{"compound": "polar Pca2_1 ZrO2(001) slab between the (110) faces of two tungsten electrodes shorted together", "system": "8 cation planes thick, bcc W strained to fit the film, abrupt single-domain model, polarization counted from cubic fluorite, with 1/2 O removed for each outermost cation at its top interface, polarized toward the top interface", "method": "r²SCAN+rVV10", "remark": "not checked against measurements; includes any change in the interface's reconstruction", "uncorrected ΔE_red (stoichiometric → reduced interface, vs. O2 at 0 K) [eV per O removed]": 4.72}